rhombohedral Sn2In3AgSe8 (R3m) was studied in r2SCAN+rVV10, where its imaginary dielectric function ε2 (interband only) at 3 eV equals 5.6 and its imaginary dielectric function ε2 (interband only) at 5 eV equals 10.
tetragonal Ga6Mg (P4/mmm) was studied in DFT (r2SCAN), where its imaginary dielectric function ε2 (interband only) at 0.5 eV equals 82, its imaginary dielectric function ε2 (interband only) at 0.75 eV equals 75, its imaginary dielectric function ε2 (interband only) at 1 eV equals 68, its imaginary dielectric function ε2 (interband only) at 1.25 eV equals 51, its imaginary dielectric function ε2 (interband only) at 1.5 eV equals 52 and its imaginary dielectric function ε2 (interband only) at 2 eV equals 33.
Within r2SCAN+rVV10, tetragonal SnCa2Sb4 (P-4m2) is found to have an imaginary dielectric function ε2 (interband only) at 0.5 eV of 15, an imaginary dielectric function ε2 (interband only) at 0.75 eV of 9.2, an imaginary dielectric function ε2 (interband only) at 1 eV of 12, an imaginary dielectric function ε2 (interband only) at 1.25 eV of 15, an imaginary dielectric function ε2 (interband only) at 1.5 eV of 14 and an imaginary dielectric function ε2 (interband only) at 2 eV of 9.8.
Within DFT (r2SCAN), monoclinic Ni2Y3Si4 (C2/m) is found to have an imaginary dielectric function ε2 (interband only) at 0.5 eV of 51, an imaginary dielectric function ε2 (interband only) at 0.75 eV of 31, an imaginary dielectric function ε2 (interband only) at 1 eV of 21, an imaginary dielectric function ε2 (interband only) at 1.25 eV of 22, an imaginary dielectric function ε2 (interband only) at 1.5 eV of 18 and an imaginary dielectric function ε2 (interband only) at 2 eV of 16.